Simulation summary

According to HSE06 on r2SCAN geometries, an O atom (bonded to 1 In and 2 Zn; 3.84 Å from the defect) at an O vacancy (charge 0; the missing O was bonded to 1 In, 1 Ga and 1 Zn; nearest metals Ga at 1.5 Å, In at 1.9 Å, Zn at 3.0 Å, Zn at 3.4 Å and Zn at 3.7 Å) in reduced-density amorphous InGaZnO4 (ρ = 5.24 g cm⁻³) (remark: such values missed their lab check; a learned potential made the glass) has an oxygen-17 quadrupolar coupling C_Q of 5.52 MHz.